First-principles data

r2SCAN meta-GGA run on La4Pt2Au [C2/c] finished: spin polarisation of the current, negative for the minority spin = 0.0 %, lowest plasma frequency of any direction = 2.02 eV, highest plasma frequency of any direction = 2.45 eV, resistivity times mean free path = 24.7 10⁻¹⁶ Ω m², resistivity times mean free path, along the best axis = 20.7 10⁻¹⁶ Ω m², resistivity times mean free path, along the worst axis = 28.4 10⁻¹⁶ Ω m²
r2SCAN meta-GGA run on gamma-TiH [P42/mmc] finished: spin polarisation of the current, negative for the minority spin = 0.0 %
r2SCAN meta-GGA run on Lu2IrPt [P4/mmm] finished: spin polarisation of the current, negative for the minority spin = 0.0 %, difference between the highest and the lowest plasma frequency = 2.06 eV
r2SCAN+rVV10 run on Lu5Pb3 [P6_3/mcm, hexagonal] finished: spin polarisation of the current, negative for the minority spin = 0.0 %, root-mean-square Fermi velocity = 2.51 10⁵ m/s, lowest plasma frequency of any direction = 1.55 eV, resistivity times mean free path = 45.1 10⁻¹⁶ Ω m², resistivity times mean free path, along the best axis = 31.0 10⁻¹⁶ Ω m², resistivity times mean free path, along the worst axis = 58.4 10⁻¹⁶ Ω m²
r2SCAN meta-GGA run on LiNb2Pd2 [I4/mmm, tetragonal] finished: spin polarisation of the current, negative for the minority spin = 0.0 %, lowest plasma frequency of any direction = 4.73 eV, highest plasma frequency of any direction = 5.32 eV, resistivity times mean free path = 10.6 10⁻¹⁶ Ω m², resistivity times mean free path, along the best axis = 9.5 10⁻¹⁶ Ω m², resistivity times mean free path, along the worst axis = 13.9 10⁻¹⁶ Ω m²
r2SCAN meta-GGA run on Mo2SbS2 [P2_1/m, monoclinic] finished: spin polarisation of the current, negative for the minority spin = 0.0 %
r2SCAN meta-GGA run on Li3Pd3InGe5 [Pbam, orthorhombic] finished: spin polarisation of the current, negative for the minority spin = 0.0 %
r2SCAN meta-GGA run on BaPdP2 [Cmcm, orthorhombic] finished: spin polarisation of the current, negative for the minority spin = 0.0 %, lowest plasma frequency of any direction = 0.36 eV, highest plasma frequency of any direction = 3.02 eV, resistivity times mean free path = 57.7 10⁻¹⁶ Ω m², resistivity times mean free path, along the best axis = 27.4 10⁻¹⁶ Ω m², root-mean-square Fermi velocity = 4.46 10⁵ m/s
r2SCAN+rVV10 run on KCu4S3 [Cmcm, orthorhombic] finished: spin polarisation of the current, negative for the minority spin = 0.0 %, root-mean-square Fermi velocity = 3.46 10⁵ m/s, lowest plasma frequency of any direction = 0.76 eV, resistivity times mean free path = 36.6 10⁻¹⁶ Ω m², resistivity times mean free path, along the best axis = 14.2 10⁻¹⁶ Ω m², resistivity times mean free path, along the worst axis = 227.3 10⁻¹⁶ Ω m²
r2SCAN meta-GGA run on Ca2Pd2Be [Immm] finished: spin polarisation of the current, negative for the minority spin = 0.0 %, lowest plasma frequency of any direction = 4.13 eV, highest plasma frequency of any direction = 6.31 eV, resistivity times mean free path = 13.4 10⁻¹⁶ Ω m², resistivity times mean free path, along the best axis = 9.5 10⁻¹⁶ Ω m², resistivity times mean free path, along the worst axis = 17.9 10⁻¹⁶ Ω m²
r2SCAN+rVV10 run on SrNi2Ge [P63/mmc] finished: spin polarisation of the current, negative for the minority spin = 0.0 %, root-mean-square Fermi velocity = 6.05 10⁵ m/s, lowest plasma frequency of any direction = 1.43 eV, resistivity times mean free path = 11.6 10⁻¹⁶ Ω m², resistivity times mean free path, along the best axis = 8.0 10⁻¹⁶ Ω m², resistivity times mean free path, along the worst axis = 107.5 10⁻¹⁶ Ω m²
r2SCAN meta-GGA run on La2C2I [P3_121, trigonal] finished: spin polarisation of the current, negative for the minority spin = 0.0 %, lowest plasma frequency of any direction = 0.11 eV, highest plasma frequency of any direction = 4.26 eV, resistivity times mean free path = 22.5 10⁻¹⁶ Ω m², resistivity times mean free path, along the best axis = 15.0 10⁻¹⁶ Ω m², root-mean-square Fermi velocity = 5.22 10⁵ m/s
r2SCAN meta-GGA run on RuCuBe2 [P4/mmm, tetragonal] finished: spin polarisation of the current, negative for the minority spin = 0.0 %, lowest plasma frequency of any direction = 4.84 eV, highest plasma frequency of any direction = 6.35 eV, resistivity times mean free path = 9.8 10⁻¹⁶ Ω m², resistivity times mean free path, along the best axis = 8.3 10⁻¹⁶ Ω m², resistivity times mean free path, along the worst axis = 14.9 10⁻¹⁶ Ω m²
r2SCAN meta-GGA run on W2MoMn3B4 [Amm2, orthorhombic] finished: spin polarisation of the current, negative for the minority spin = 0.0 %, lowest plasma frequency of any direction = 2.09 eV, highest plasma frequency of any direction = 2.49 eV, resistivity times mean free path = 27.0 10⁻¹⁶ Ω m², resistivity times mean free path, along the best axis = 23.1 10⁻¹⁶ Ω m², resistivity times mean free path, along the worst axis = 30.1 10⁻¹⁶ Ω m²
r2SCAN+rVV10 run on PtBe [Pm-3m] finished: spin polarisation of the current, negative for the minority spin = 0.0 %, root-mean-square Fermi velocity = 6.90 10⁵ m/s, lowest plasma frequency of any direction = 6.87 eV, resistivity times mean free path = 10.4 10⁻¹⁶ Ω m², resistivity times mean free path, along the best axis = 10.4 10⁻¹⁶ Ω m², resistivity times mean free path, along the worst axis = 10.4 10⁻¹⁶ Ω m²
r2SCAN meta-GGA run on Lu2NBr2 [R-3m, rhombohedral] finished: spin polarisation of the current, negative for the minority spin = 0.0 %, lowest plasma frequency of any direction = 0.76 eV, highest plasma frequency of any direction = 4.09 eV, resistivity times mean free path = 26.4 10⁻¹⁶ Ω m², resistivity times mean free path, along the best axis = 17.9 10⁻¹⁶ Ω m², resistivity times mean free path, along the worst axis = 435.6 10⁻¹⁶ Ω m²
r2SCAN meta-GGA run on La4Ru3 [I-43d, cubic] finished: spin polarisation of the current, negative for the minority spin = 0.0 %, lowest plasma frequency of any direction = 0.87 eV, highest plasma frequency of any direction = 0.87 eV, resistivity times mean free path = 153.0 10⁻¹⁶ Ω m², resistivity times mean free path, along the best axis = 153.0 10⁻¹⁶ Ω m², resistivity times mean free path, along the worst axis = 153.0 10⁻¹⁶ Ω m²
r2SCAN meta-GGA run on Mn4AsP3 [Pm] finished: spin polarisation of the current, negative for the minority spin = 15 %, lowest plasma frequency of any direction = 2.00 eV, highest plasma frequency of any direction = 2.48 eV, resistivity times mean free path = 30.0 10⁻¹⁶ Ω m², resistivity times mean free path, along the best axis = 23.4 10⁻¹⁶ Ω m², resistivity times mean free path, along the worst axis = 35.5 10⁻¹⁶ Ω m²
r2SCAN meta-GGA run on NbFeIr2 [P4/mmm, tetragonal] finished: spin polarisation of the current, negative for the minority spin = 0.0 %, lowest plasma frequency of any direction = 4.39 eV, highest plasma frequency of any direction = 5.01 eV, resistivity times mean free path = 10.3 10⁻¹⁶ Ω m², resistivity times mean free path, along the best axis = 9.6 10⁻¹⁶ Ω m², resistivity times mean free path, along the worst axis = 12.0 10⁻¹⁶ Ω m²
r2SCAN+rVV10 run on PrRh2IrB2 [Cccm] finished: spin polarisation of the current, negative for the minority spin = 0.0 %, root-mean-square Fermi velocity = 4.79 10⁵ m/s, lowest plasma frequency of any direction = 3.00 eV, resistivity times mean free path = 12.2 10⁻¹⁶ Ω m², resistivity times mean free path, along the best axis = 6.0 10⁻¹⁶ Ω m², resistivity times mean free path, along the worst axis = 26.5 10⁻¹⁶ Ω m²
r2SCAN+rVV10 run on TaMoTe2 [P-6, hexagonal] finished: spin polarisation of the current, negative for the minority spin = 0.0 %, root-mean-square Fermi velocity = 2.76 10⁵ m/s, lowest plasma frequency of any direction = 0.83 eV, resistivity times mean free path = 34.6 10⁻¹⁶ Ω m², resistivity times mean free path, along the best axis = 13.7 10⁻¹⁶ Ω m², resistivity times mean free path, along the worst axis = 144.9 10⁻¹⁶ Ω m²
r2SCAN meta-GGA run on Sc2BC2 [I4/mmm, tetragonal] finished: spin polarisation of the current, negative for the minority spin = 0.0 %
r2SCAN meta-GGA run on Sc3BC [R-3m, rhombohedral] finished: spin polarisation of the current, negative for the minority spin = 0.0 %, lowest plasma frequency of any direction = 0.63 eV, highest plasma frequency of any direction = 3.19 eV, resistivity times mean free path = 22.0 10⁻¹⁶ Ω m², resistivity times mean free path, along the best axis = 15.2 10⁻¹⁶ Ω m², resistivity times mean free path, along the worst axis = 223.8 10⁻¹⁶ Ω m²
r2SCAN+rVV10 run on LaCu4PO [P-3] finished: spin polarisation of the current, negative for the minority spin = 0.0 %, root-mean-square Fermi velocity = 3.03 10⁵ m/s, lowest plasma frequency of any direction = 1.06 eV, resistivity times mean free path = 36.4 10⁻¹⁶ Ω m², resistivity times mean free path, along the best axis = 29.9 10⁻¹⁶ Ω m², resistivity times mean free path, along the worst axis = 64.8 10⁻¹⁶ Ω m²
r2SCAN+rVV10 run on Ho2CuSb4 [Amm2, orthorhombic] finished: spin polarisation of the current, negative for the minority spin = 0.0 %, root-mean-square Fermi velocity = 5.81 10⁵ m/s, lowest plasma frequency of any direction = 3.05 eV, resistivity times mean free path = 19.5 10⁻¹⁶ Ω m², resistivity times mean free path, along the best axis = 16.0 10⁻¹⁶ Ω m², resistivity times mean free path, along the worst axis = 27.3 10⁻¹⁶ Ω m²
r2SCAN+rVV10 run on Sr2ZnGeN [P2_1/m, monoclinic] finished: spin polarisation of the current, negative for the minority spin = -4 %, root-mean-square Fermi velocity = 3.60 10⁵ m/s, lowest plasma frequency of any direction = 0.81 eV, resistivity times mean free path = 39.2 10⁻¹⁶ Ω m², resistivity times mean free path, along the best axis = 16.2 10⁻¹⁶ Ω m², resistivity times mean free path, along the worst axis = 148.7 10⁻¹⁶ Ω m²
r2SCAN meta-GGA run on 1T-Nb2CS2 finished: spin polarisation of the current, negative for the minority spin = 0.0 %, lowest plasma frequency of any direction = 1.13 eV, highest plasma frequency of any direction = 4.70 eV, resistivity times mean free path = 20.1 10⁻¹⁶ Ω m², resistivity times mean free path, along the best axis = 13.9 10⁻¹⁶ Ω m², resistivity times mean free path, along the worst axis = 184.3 10⁻¹⁶ Ω m²
r2SCAN+rVV10 run on La2Ge2Br [R-3m, rhombohedral] finished: spin polarisation of the current, negative for the minority spin = 0.0 %, root-mean-square Fermi velocity = 5.74 10⁵ m/s, lowest plasma frequency of any direction = 1.12 eV, resistivity times mean free path = 23.8 10⁻¹⁶ Ω m², resistivity times mean free path, along the best axis = 16.6 10⁻¹⁶ Ω m², resistivity times mean free path, along the worst axis = 188.0 10⁻¹⁶ Ω m²
r2SCAN meta-GGA run on TaW2MoB4 [Pmm2, orthorhombic] finished: spin polarisation of the current, negative for the minority spin = 0.0 %, lowest plasma frequency of any direction = 5.65 eV, highest plasma frequency of any direction = 6.71 eV, resistivity times mean free path = 9.7 10⁻¹⁶ Ω m², resistivity times mean free path, along the best axis = 7.4 10⁻¹⁶ Ω m², resistivity times mean free path, along the worst axis = 11.9 10⁻¹⁶ Ω m²
r2SCAN+rVV10 run on Cs2Pt2Bi2I [I4/mmm, tetragonal] finished: spin polarisation of the current, negative for the minority spin = 0.0 %, root-mean-square Fermi velocity = 7.64 10⁵ m/s, lowest plasma frequency of any direction = 0.57 eV, resistivity times mean free path = 28.8 10⁻¹⁶ Ω m², resistivity times mean free path, along the best axis = 19.4 10⁻¹⁶ Ω m², highest plasma frequency of any direction = 4.44 eV
DFT (PBEsol) run on NaCa3N [P3m1, trigonal] finished: spin polarisation of the current, negative for the minority spin = 0.0 %
r2SCAN meta-GGA run on La2H2Se [P-3m1, trigonal] finished: spin polarisation of the current, negative for the minority spin = 0.0 %, lowest plasma frequency of any direction = 2.63 eV, highest plasma frequency of any direction = 2.95 eV, resistivity times mean free path = 37.0 10⁻¹⁶ Ω m², resistivity times mean free path, along the best axis = 34.5 10⁻¹⁶ Ω m², resistivity times mean free path, along the worst axis = 38.4 10⁻¹⁶ Ω m²